Calculated properties

gallium zinc oxide (amorphous, 1 Ga per 5 Zn), O atom (bonded to 2 Ga and 1 Zn; 3.49 Å from the defect) at interstitial H (charge -1; as H on metal; nearest metals Zn at 1.5 Å, Zn at 2.0 Å, Zn at 2.7 Å, Zn at 2.8 Å and Zn at 3.0 Å); LAK on r2SCAN geometries (remark: such values missed their lab check; a learned potential made the glass; usually not the lowest form at this charge); ¹⁷O C_Q 4.52 MHz
3C-SiC, B–C defect pair (B_Si–C_Si), 3C polytype, charge 0, Cs symmetry, atom: the defect's B, with 3 C as neighbours; DFT-r2SCAN; largest eigenvalue of the on-site force-constant matrix (all other atoms held fixed) 22.2 eV/Å²; self-force constant along the middle principal axis with the rest of the lattice frozen 21.9 eV/Å²; self-force constant along the softest principal axis with the rest of the lattice frozen 11.4 eV/Å²
HfZrO4 [Pc], Sc on Hf's site next to a vacancy of O, on the O site with 2 Hf + 1 Zr neighbours at a mean 2.11 Å, net spin 0 μB at charge +1 and 1 μB at charge 0; DD-r2SCAN (remark: such values missed their lab check); vertical emission energy for recombination of a conduction band electron with the defect in charge state +1 0.80 eV; vertical electron photoionization energy of the defect in charge state 0 3.08 eV
monoclinic ZrO₂ [P2₁/c, No. 14], C–Sr defect pair (C_O–Sr_Zr), q = 0, 3-fold coordinated O site, host O–Zr bond lengths 2.05–2.16 Å; DFT-r2SCAN; Bader partial charge q on one oxygen atom lying 2.9 Å from the defect center -1.32 e; Bader partial charge q on one oxygen atom lying 3.0 Å from the defect center -1.31 e; Bader partial charge q on one oxygen atom lying 3.1 Å from the defect center -1.32 e; mean QTAIM charge q(O) of 2 atoms 3.2 Å from the centre of the defect -1.34 e; Bader partial charge q on one zirconium atom lying 3.7 Å from the defect center 2.61 e; mean QTAIM charge q(O) of 2 atoms 3.8 Å from the centre of the defect -1.35 e